compound	space group	case	method	remark	result
Ti<sub>2</sub>Co<sub>3</sub>CuGa<sub>2</sub>	Pn-3m	-	r2SCAN	-	calculated band gap 0.00 eV
HfIn	Cmcm	without spin polarization	r2SCAN	-	volume 21.9 Å³ per atom
ordered Zr<sub>0.5</sub>Ti<sub>0.5</sub>O<sub>2</sub>(110) surface	Pca2<sub>1</sub>	-	r2SCAN	-	surface energy 1.29 J/m²
WMo2N	C2221	-	r2SCAN	-	formation energy -0.15 eV per atom
Tm<sub>3</sub>Rh<sub>8</sub>Sb<sub>4</sub>	Fm-3m	-	r2SCAN	-	density 11.39 g/cm³; energy above competing phases 25 meV/atom; states at Fermi level 0.54 per eV per atom
CsKCoH<sub>3</sub>	P-3	-	r2SCAN	the magnetic order is undecided	largest atomic moment 1.65 μB; magnetisation 0.01 T; size of the spin polarisation at Fermi level 62 %; lead of parallel spins over the best other order -1 meV per magnetic atom
BaHf(BO3)2	R-3c	-	r2SCAN	-	electronic permittivity by r2SCAN 3.18
cubic vacancy-ordered double perovskite Rb<sub>2</sub>TeI<sub>6</sub>	-	-	diffusion Monte Carlo on cohesion (with LDA's fixed nodes)	-	cohesive energy by diffusion Monte Carlo 2.18 eV per atom
BaB<sub>2</sub>	P6<sub>3</sub>/mmc	-	r2SCAN	-	volume 23.4 Å³ per atom
CaFeNbO₆Sr	Cc	-	r2SCAN	-	largest altermagnetic splitting 0.45 eV; mean altermagnetic splitting 0.093 eV; lead of the best altermagnetic order over the best other 19.8 meV per magnetic atom
YRuO<sub>4</sub>(O<sub>2</sub>)Cl	P-1	-	r2SCAN+rVV10	-	net magnetic moment 0.00 μB per atom
Cu<sub>3</sub>Ta<sub>7</sub>O<sub>19</sub>	P6<sub>3</sub>/m	-	r2SCAN	-	formation energy -2.67 eV per atom
Cu3SnO5	P1	-	HSE06+D3	-	largest atomic moment 0.74 μB; magnetisation 0.00 T; lead of parallel spins over the best other order -28 meV per magnetic atom
Bi<sub>2</sub>RuO<sub>5</sub>(O<sub>2</sub>)	P-1	-	r2SCAN+rVV10	-	volume 13.8 Å³ per atom
Sc<sub>2</sub>S<sub>3</sub>(013) surface	Fddd	-	r2SCAN+rVV10	-	surface energy 0.70 J/m²
Gd<sub>3</sub>InO<sub>6</sub>(21-34) surface	R-3	-	r2SCAN	-	surface energy 1.24 J/m²